Simulation summary

compound & space group & case & method & remark & result \\
\hline
InGaAlP$_{3}$ & I4mm & constrained to the InGaAlAs$_{3}$ lattice & r²SCAN & - & N(E) within ~0.2 eV of E$_{F}$ 0.303 states/eV per atom \\
Ba2TiNbO6 & P4/mmm & - & r2SCAN+rVV10 & - & N(E) within ~0.2 eV of E$_{F}$ 0.212 states/eV per atom \\
Au$_{3}$Sn & Fm$\bar{3}$m & - & r²SCAN & doubtful & mean Fermi speed 11.91 10⁵ m/s \\
NbTaCr$_{2}$C$_{4}$ & R$\bar{3}$m & - & r²SCAN & doubtful & ΔE$_{f}$ -0.32 eV/atom \\
Fe7Cr6 & R-3m & -1% biaxial strain in the (0001) plane & GGA-PBEsol & - & magnetic moment per atom 0.22 μ_B/atom \\
SnGe$_{7}$ & P$\bar{4}$m2 & - & r²SCAN & - & ΔE$_{f}$ 0.03 eV/atom \\
Ba$_{4}$CuO$_{5}$ & I4/m & constrained to the Ca$_{4}$CuO$_{5}$ lattice & HSE & - & calculated electronic band gap 2.67 eV \\
InRuGa & Cmcm & - & PET-OMat-S (machine-learned potential) & - & K$_{0}$ 91 GPa \\
Ti$_{2}$VAu & P4$_{2}$/mmc & - & PBEsol+DMFT & - & maximum dynamically screened moment of a d shell in the paramagnetic state 0.542 μ_B; instantaneous d-shell moment (maximum over sites) 2.062 μ_B; quasiparticle mass enhancement factor m*/m$_{b}$ 1.426 \\
Al3GaS4F4 & P3m1 & - & HSEsol & - & calculated minimum direct band gap 4.974 eV; hole effective mass m$_{h}$* harmonically averaged over directions 2.007 m_0 \\
V$_{2}$Se & P4/nmm & - & HSEsol & - & N(E) within ~0.2 eV of E$_{F}$ 0.470 states/eV per atom \\
MnRu$_{4}$Pb$_{3}$ & I4/mmm & +0.8% (001) biaxial strain & MACE-MPA-0 (machine-learned potential) & - & strain energy 1.632 meV atom⁻¹; mean in-plane stress σ$_{∥}$ (positive = tensile) 1.893 GPa \\
Se2I & C2/m & - & rev-vdW-DF2 & - & ΔE$_{f}$ -0.11 eV/atom \\
MnCu$_{5}$As & P4/mmm & pressurized to 10 GPa & PBEsol+DMFT & - & maximum dynamically screened moment of a d shell in the paramagnetic state 3.553 μ_B; instantaneous d-shell moment (maximum over sites) 3.675 μ_B \\
Pb$_{2}$Sc$_{2}$O$_{5}$ & P4/mmm & constrained to the Ba$_{2}$Sc$_{2}$O$_{5}$ lattice & GGA-PBEsol & - & hole effective mass m$_{h}$* harmonically averaged over directions 0.639 m_0 \\
Hf$_{2}$TaS$_{5}$Te & P3m1 & -0.8% (0001) biaxial strain & HSE06+D3(BJ) & - & calculated electronic band gap 0.00 eV \\